DFT results

According to rev-vdW-DF2, the surface reaction SiHBr_ads → SiH_ads + Br_ads on tetragonal MoSi₂(110) terminated by both Mo and Si atoms has a length of the breaking Si-Br bond in the transition state of 2.76 angstrom, an imaginary frequency of the transition state (magnitude, rigid slab) of 51 cm⁻¹, a q_ads(TS), net Bader charge of -0.38 e and a zero-point energy contribution to the forward activation barrier of -0.01 eV.
At the r²SCAN+rVV10 level, Al-doped monoclinic Hf₀.₅Zr₀.₅O₂ (P21/c) with Al on 6.25% of cation sites and charge-compensating vacancies on 1.56% of O sites (+3% biaxial strain relative to the polar phase's (111) plane, lowest-energy orientation for this phase, one Hf₁₅Zr₁₅Al₂O₆₃ SQS cell) shows a cell volume per cation of 33.69 Å^3 and a half the trace of the in-plane stress tensor (tensile positive) of -0.3 GPa.
According to transition-state theory on PBE0-D3(BJ), the gas-phase reaction Rh(MeCp)(cod) + NH3 → Rh(NH2)(cod) + MeCpH (cod: 1,5-cyclooctadiene) (remark: not checked against measurements; the saddle lies below the separated products; the barrier from the reactants' complex may be much higher) has a log10 of the pseudo-first-order rate constant in s⁻¹ at 100 Pa of co-reactant and 200 °C of -13.7, a log10 of the pseudo-first-order rate constant in s⁻¹ at 100 Pa of co-reactant and 300 °C of -10.9 and a log10 of the pseudo-first-order rate constant in s⁻¹ at 100 Pa of co-reactant and 400 °C of -9.0.
At the r²SCAN+rVV10 level, Yb-doped monoclinic Hf₀.₅Zr₀.₅O₂ (P21/c) with Yb on 6.25% of cation sites and charge-compensating vacancies on 1.56% of O sites (zero external stress, random alloy modelled by one Hf₁₅Zr₁₅Yb₂O₆₃ SQS) shows an average Bader charge per Yb atom of 2.19 e, an average Bader charge per Hf atom of 2.72 e, an average Bader charge per Zr atom of 2.68 e and an average Bader charge per O atom of -1.35 e.
At the a collision-limit estimate on ωB97M(2)//PBE0-D3(BJ) level, the gas-phase reaction V(NtBu)(NEtMe)3 → V(NtBu)(NEtMe)2 + NEtMe (remark: not checked against measurements; far from the other functionals) shows an upper-bound log10 k(p→∞) at 200 °C, with k in s⁻¹ of -14.7, an upper-bound log10 k(p→∞) at 300 °C, with k in s⁻¹ of -8.5 and an upper-bound log10 k(p→∞) at 400 °C, with k in s⁻¹ of -4.1.
At the RPBE//r²SCAN+rVV10 level, the removal of one surface atom as RuF4(g) on bare Ru(0001) following fluorine adsorption, 5.3 × 10¹⁴ cm⁻² F added (0.76 nm² surface cell) (remark: not checked against measurements; an upper bound) shows a removal energy at the easiest site found, with any ligands taken from the surface of 5.06 eV.
At the LAK on r²SCAN geometries level, an O atom (bonded to 4 In; 2.95 Å from the defect) at interstitial H (charge +1; as a hydroxyl; nearest metals In at 2.5 Å, In at 2.6 Å, In at 2.6 Å, In at 2.9 Å and In at 3.1 Å) in amorphous In-Ga-Zn-O (In:Ga:Zn = 10:1:1) (remark: such values missed their lab check; a learned potential made the glass) shows a NQCC C_Q for ¹⁷O of -2.25 MHz.
According to DD-r²SCAN, an Ag dopant on a Si site in 4H-silicon carbide (at the h site of Si, total magnetic moment 2 μ_B for q = -1 and 1 μ_B for q = -2) (remark: the spin is unsure; such values missed their lab check) has a vertical emission energy for recombination of a conduction band electron with the defect in charge state -1 of 1.04 eV, a vertical optical ionization energy, electron to the conduction band, initial charge state -2 of 1.59 eV, a vertical photoluminescence energy for hole capture at charge -2 of 1.91 eV and an E_abs for hole photoemission to the valence band from q = -1 (vertical) of 2.47 eV.
At the LAK + Landauer transport level, the C54 TiSi2(001) / CsCl-type IrAl(110) junction (order: bottom to top, matched surface cells: 5:8, maximum strain: 1.2%, rotation of close-packed rows from the preceding crystal's: 23°, axis convention: a < b < c) (remark: the same calculation in r2SCAN missed its lab check on sharp joins of pure metals; an idealized interface) shows an ASR (area-specific resistance) of 7.34 fΩ m², an average reflection probability for electrons incident from the lower TiSi₂ of 81.2 %, a R̄ for electrons incident from the upper IrAl of 64.7 % and an area-normalised Landauer conductance, G/A of 0.09941 ×10¹⁵ S/m².
According to LAK on r²SCAN geometries, an O atom (bonded to 2 In and 2 Zn at 1.92 to 2.23 Å) in a-InGaZnO₄ (low density, 5.24 g/cc) (defect-free, melt-quenched sample 5) (remark: such values missed their lab check; a learned potential made the glass) has a NQCC C_Q for ¹⁷O of 1.59 MHz.
At the HSE06 hybrid DFT level, wurtzite Al0.75Sc0.25N with Gd on 8.33% of the cation sites (stress-free, one quasi-random Al32Sc12Gd4N48 cell) shows a c-axis longitudinal acoustic velocity with piezoelectric stiffening of 8.28 km/s.
At the ωB97M(2)//PBE0-D3(BJ) level, the gas-phase reaction YCl3(CO) → YCl3 + CO (remark: not checked against measurements) shows a BDE at 298 K of 59.9 kJ mol⁻¹.